Calculated properties

crystal & functional & remark & 0 K thermochemical threshold energy [eV] \\
\hline
the gas-phase ion-pair formation e⁻ + Re(NMe2) → Re⁺ + NMe2⁻ + e⁻ & CCSD(T)//ωB97X-D3(BJ) & not checked against measurements & 9.32 \\
the gas-phase dissociative electron attachment e⁻ + Zr(SiH3)Cl3 → ZrCl3⁻ + SiH3 & CCSD(T)//ωB97X-D3(BJ) & not checked against measurements; a ground state's spin is unsure & 0.91 \\
the gas-phase ion-pair formation e⁻ + TiMeF → TiF⁺ + CH3⁻ + e⁻ & B2GP-PLYP-D3(BJ)//ωB97X-D3(BJ) & not checked against measurements & 9.65 \\
the gas-phase dissociative electron attachment e⁻ + SbEtCl2 → SbCl2 + C2H5⁻ & PBE0-D3(BJ)//ωB97X-D3(BJ) & not checked against measurements & 2.72 \\